Computed values

Within SevenNet-l3i5 (machine-learned potential), SrCaSi (P4/nmm) is found to have an elastic stiffness constant C44 of 13.86 GPa, a VRH Poisson's ratio of 0.285, a polycrystalline P-wave velocity of 4.542 km s⁻¹, a transverse acoustic velocity vT in polycrystalline form of 2.491 km s⁻¹ and a θD^el of 261.9 K.
Pt₅TiMg₄ (P4/mmm, #123) was studied in PET-OMAD-S (machine-learned potential), where its elastic stiffness constant C44 equals 82.66 GPa, its VRH Poisson's ratio equals 0.308, its polycrystalline P-wave velocity equals 4.149 km s⁻¹, its transverse acoustic velocity vT in polycrystalline form equals 2.186 km s⁻¹ and its θD^el equals 292.8 K.
Within PET-OMat-S (machine-learned potential), Sn₄AgSb₅ (I4/mmm, #139) is found to have an elastic stiffness constant C44 of 9.31 GPa, a VRH Poisson's ratio of 0.319, a polycrystalline P-wave velocity of 3.451 km s⁻¹, a transverse acoustic velocity vT in polycrystalline form of 1.780 km s⁻¹ and a θD^el of 194.3 K.
Within EAM (force field), Ni₂Co₃Fe (P3m1, #156) is found to have an elastic stiffness constant C44 of 51.66 GPa, a VRH Poisson's ratio of 0.338, a polycrystalline P-wave velocity of 5.347 km s⁻¹, a transverse acoustic velocity vT in polycrystalline form of 2.644 km s⁻¹ and a θD^el of 396.0 K.
Within SevenNet-0 (machine-learned potential), AlGaSe₃ (R3c, #161) is found to have an elastic stiffness constant C44 of 10.66 GPa, a VRH Poisson's ratio of 0.409, a polycrystalline P-wave velocity of 4.245 km s⁻¹, a transverse acoustic velocity vT in polycrystalline form of 1.662 km s⁻¹ and a θD^el of 200.7 K.
Rb2MnF5 (P4/mmm) was studied in CHGNet 0.3.0 (machine-learned potential) (remark: not the ground state), where its elastic stiffness constant C44 equals 8.47 GPa, its VRH Poisson's ratio equals 0.329, its polycrystalline P-wave velocity equals 3.274 km s⁻¹, its transverse acoustic velocity vT in polycrystalline form equals 1.653 km s⁻¹ and its θD^el equals 203.1 K.
Within EAM (force field), Ni₅PdCo₂ (R3m, #160) is found to have an elastic stiffness constant C44 of 59.42 GPa, a VRH Poisson's ratio of 0.325, a polycrystalline P-wave velocity of 5.346 km s⁻¹, a transverse acoustic velocity vT in polycrystalline form of 2.722 km s⁻¹ and a θD^el of 401.4 K.
Ga₇N₂P₅ (I-4m2, #119) was studied in MACE-MPA-0 (machine-learned potential), where its elastic stiffness constant C44 equals 52.24 GPa, its VRH Poisson's ratio equals 0.295 and its empirical Vickers hardness estimate equals 6.194 GPa.
Sn2Si5C (I-4) was studied in PBEsol, where its elastic stiffness constant C44 equals 72.31 GPa, its maximum zone-centre phonon frequency ω_max of the modelled cell equals 696.1 1/cm, its VRH Poisson's ratio equals 0.247, its polycrystalline P-wave velocity equals 6.407 km s⁻¹, its transverse acoustic velocity vT in polycrystalline form equals 3.715 km s⁻¹ and its θD^el equals 454.6 K.
Sn₆Pd₄La (I-42m, #121) was studied in MACE-MPA-0 (machine-learned potential), where its elastic stiffness constant C44 equals 16.82 GPa, its VRH Poisson's ratio equals 0.381, its polycrystalline P-wave velocity equals 3.418 km s⁻¹, its transverse acoustic velocity vT in polycrystalline form equals 1.501 km s⁻¹ and its θD^el equals 176.3 K.
Within r2SCAN, Mg₂SiO₄ (P-3m1, #164) is found to have an elastic stiffness constant C44 of 84.76 GPa, a VRH Poisson's ratio of 0.253, a polycrystalline P-wave velocity of 8.373 km s⁻¹, a transverse acoustic velocity vT in polycrystalline form of 4.817 km s⁻¹ and a θD^el of 729.1 K. Measurements on Mg2SiO4 (forsterite, Pnma) find a Debye temperature of 766 K (from elastic constants, low-temperature limit). Measurements on Mg2SiO4 (olivine, Pnma) find a longitudinal speed of sound of 8.593 km/s (single crystal, 298 K, Hill average from single-crystal elastic constants, ultrasonic pulse) and a transverse speed of sound of 4.95 km/s (298 K). Measurements on Mg2SiO4 (orthorhombic, Pnma) find a Poisson's ratio of 0.239 (polycrystal, 293 K).
In₄Rh₃ (R-3m, #166) was studied in PET-OMAD-S (machine-learned potential), where its elastic stiffness constant C44 equals 43.42 GPa, its VRH Poisson's ratio equals 0.333, its polycrystalline P-wave velocity equals 4.417 km s⁻¹, its transverse acoustic velocity vT in polycrystalline form equals 2.208 km s⁻¹ and its θD^el equals 281.1 K.
Within MACE-MPA-0 (machine-learned potential), CoNiAl (I41md) is found to have an elastic stiffness constant C44 of 100.2 GPa and a VRH Poisson's ratio of 0.329.
Within MACE-MPA-0 (machine-learned potential), PtNiCu2 (P4mm) is found to have an elastic stiffness constant C44 of 102.9 GPa, a VRH Poisson's ratio of 0.321, a polycrystalline P-wave velocity of 4.625 km s⁻¹, a transverse acoustic velocity vT in polycrystalline form of 2.375 km s⁻¹ and a θD^el of 339.0 K.
Al₃Ga₂As₂Sb₃ (R3m, #160) was studied in PET-OMAD-S+D3(BJ) (machine-learned potential), where its elastic stiffness constant C44 equals 25.94 GPa, its VRH Poisson's ratio equals 0.292, its empirical Vickers hardness estimate equals 4.308 GPa, its polycrystalline P-wave velocity equals 4.509 km s⁻¹, its transverse acoustic velocity vT in polycrystalline form equals 2.445 km s⁻¹ and its θD^el equals 275.6 K.
Within PET-OMAD-S (machine-learned potential), Al₂Ru₃Mo (P4/mmm, #123) is found to have an elastic stiffness constant C44 of 134.2 GPa, a VRH Poisson's ratio of 0.296, a polycrystalline P-wave velocity of 6.375 km s⁻¹, a transverse acoustic velocity vT in polycrystalline form of 3.433 km s⁻¹ and a θD^el of 478.4 K.
Within PET-MAD-S 1.6 (machine-learned potential), Ga2Al3As3Sb2 (I-4m2) is found to have an elastic stiffness constant C44 of 45.24 GPa, a VRH Poisson's ratio of 0.253, an empirical Vickers hardness estimate of 5.284 GPa, a polycrystalline P-wave velocity of 4.852 km s⁻¹, a transverse acoustic velocity vT in polycrystalline form of 2.789 km s⁻¹ and a θD^el of 313.7 K.
Al₄Ag₃ (R-3m, #166) was studied in EAM (force field) (remark: doubtful: it relaxed to a cell whose proportions differ from the given one's by over 8%), where its elastic stiffness constant C44 equals 26.54 GPa, its VRH Poisson's ratio equals 0.362, its polycrystalline P-wave velocity equals 4.734 km s⁻¹, its transverse acoustic velocity vT in polycrystalline form equals 2.199 km s⁻¹ and its θD^el equals 288.6 K.
ScIn2AlN4 (R3m) was studied in MACE-MPA-0 (machine-learned potential), where its elastic stiffness constant C44 equals 93.47 GPa, its VRH Poisson's ratio equals 0.270, its polycrystalline P-wave velocity equals 7.118 km s⁻¹, its transverse acoustic velocity vT in polycrystalline form equals 3.995 km s⁻¹ and its θD^el equals 586.4 K.
Sn₃Pb₃S₂Se₄ (P-3m1, #164) was studied in PET-OMAD-S (machine-learned potential), where its elastic stiffness constant C44 equals 43.67 GPa, its VRH Poisson's ratio equals 0.307, its polycrystalline P-wave velocity equals 3.425 km s⁻¹, its transverse acoustic velocity vT in polycrystalline form equals 1.808 km s⁻¹ and its θD^el equals 202.0 K.
Cu₂P (P4/nmm, #129) was studied in PET-MAD-S 1.6 (machine-learned potential), where its elastic stiffness constant C44 equals 34.88 GPa, its VRH Poisson's ratio equals 0.369, its polycrystalline P-wave velocity equals 5.154 km s⁻¹, its transverse acoustic velocity vT in polycrystalline form equals 2.352 km s⁻¹ and its θD^el equals 338.2 K.
TaZr₃C₂ (P-3m1, #164) was studied in MACE-MPA-0 (machine-learned potential), where its elastic stiffness constant C44 equals 18.29 GPa, its maximum zone-centre phonon frequency ω_max of the modelled cell equals 547.5 1/cm, its E_mix (ref. Ta₂C and Zr₂C, both P-3m1) equals 27.09 meV per atom and its VRH Poisson's ratio equals 0.340.
AlRuBa₂O₆ (Fm-3m, #225) was studied in PBEsol (remark: not the ground state), where its elastic stiffness constant C44 equals 124.1 GPa, its maximum site-projected spin moment equals 1.459 μB, its VRH Poisson's ratio equals 0.256, its polycrystalline P-wave velocity equals 6.675 km s⁻¹, its transverse acoustic velocity vT in polycrystalline form equals 3.822 km s⁻¹ and its θD^el equals 550.8 K.
Sr2Mg6Zn3 (P-62m) was studied in MACE-MPA-0 (machine-learned potential), where its elastic stiffness constant C44 equals 19.42 GPa, its VRH Poisson's ratio equals 0.307, its polycrystalline P-wave velocity equals 3.943 km s⁻¹, its transverse acoustic velocity vT in polycrystalline form equals 2.079 km s⁻¹ and its θD^el equals 233.0 K.